First-principles data

Boltzmann equation in r2SCAN+rVV10, with Be's mass set to 65 run on Cu2BeSnSe4 (space group I-4), temperature: 300, grain: 20, mass of: Be, mass: 65.0 finished: share of κ_lat due to interband phonon tunnelling at 300 K (r2SCAN, Boltzmann equation, mass substitution on one element) = 1.87 %, four-phonon scattering fraction for heat-carrying modes at 300 K from the Boltzmann transport equation with r2SCAN and an altered atomic mass for one element = 11.7 %, Λ50 at 300 K (phonon BTE, r2SCAN, mass of one element changed) = 137.1 nm, a-axis lattice thermal conductivity κ_lat at 300 K with mass substitution on one element (r2SCAN, phonon BTE) = 6.30 W/m·K, κL along b at 300 K (r2SCAN, phonon BTE, modified mass for one element) = 6.30 W/m·K, lattice thermal conductivity along the c axis at 300 K (BTE, r2SCAN, one element's mass modified) = 6.21 W/m·K
Boltzmann equation in r2SCAN+rVV10, with Cd's mass set to 24.3 run on chalcopyrite cadmium silicon arsenide, temperature: 300, grain: 20, mass of: Cd, mass: 24.3 finished: share of κ_lat due to interband phonon tunnelling at 300 K (r2SCAN, Boltzmann equation, mass substitution on one element) = 1.00 %, four-phonon scattering fraction for heat-carrying modes at 300 K from the Boltzmann transport equation with r2SCAN and an altered atomic mass for one element = 16.0 %, Λ50 at 300 K (phonon BTE, r2SCAN, mass of one element changed) = 181.0 nm, a-axis lattice thermal conductivity κ_lat at 300 K with mass substitution on one element (r2SCAN, phonon BTE) = 16.31 W/m·K, κL along b at 300 K (r2SCAN, phonon BTE, modified mass for one element) = 16.31 W/m·K, lattice thermal conductivity along the c axis at 300 K (BTE, r2SCAN, one element's mass modified) = 13.81 W/m·K
Boltzmann equation in r2SCAN+rVV10, with Cd's mass set to 65.4 run on chalcopyrite cadmium tin phosphide, temperature: 300, mass of: Cd, mass: 65.4 finished: share of κ_lat due to interband phonon tunnelling at 300 K (r2SCAN, Boltzmann equation, mass substitution on one element) = 0.72 %, four-phonon scattering fraction for heat-carrying modes at 300 K from the Boltzmann transport equation with r2SCAN and an altered atomic mass for one element = 21.9 %, Λ50 at 300 K (phonon BTE, r2SCAN, mass of one element changed) = 337.9 nm, a-axis lattice thermal conductivity κ_lat at 300 K with mass substitution on one element (r2SCAN, phonon BTE) = 22.97 W/m·K, κL along b at 300 K (r2SCAN, phonon BTE, modified mass for one element) = 22.97 W/m·K, lattice thermal conductivity along the c axis at 300 K (BTE, r2SCAN, one element's mass modified) = 24.45 W/m·K
Boltzmann equation in r2SCAN, with Pb's mass set to 87.6 run on PbSiTeO₆ (space group P312, #149), temperature: 300, mass of: Pb, mass: 87.6 finished: share of κ_lat due to interband phonon tunnelling at 300 K (r2SCAN, Boltzmann equation, mass substitution on one element) = 2.91 %, four-phonon scattering fraction for heat-carrying modes at 300 K from the Boltzmann transport equation with r2SCAN and an altered atomic mass for one element = 14.8 %, Λ50 at 300 K (phonon BTE, r2SCAN, mass of one element changed) = 23.0 nm, a-axis lattice thermal conductivity κ_lat at 300 K with mass substitution on one element (r2SCAN, phonon BTE) = 8.61 W/m·K, κL along b at 300 K (r2SCAN, phonon BTE, modified mass for one element) = 8.61 W/m·K, lattice thermal conductivity along the c axis at 300 K (BTE, r2SCAN, one element's mass modified) = 3.73 W/m·K